Calculated properties

formula & system & functional & minimum W–W distance within the cluster [Å] & shortest distance to a surface Cu atom [Å] & Bader charge transfer from the cluster to the support (positive when the cluster loses electrons) [e] & net spin magnetization of the cluster by Hirshfeld partitioning [Bohr magnetons] & cluster adhesion energy referenced to the unrelaxed gas-phase cluster in its supported shape (positive means bound) [eV] \\
\hline
adsorbed W cluster of size n = 6 on Cu(111) & most stable of the structures adsorbed flat & r²SCAN+rVV10 & 2.28 & 2.53 & 0.96 & 0.1 & 13.87 \\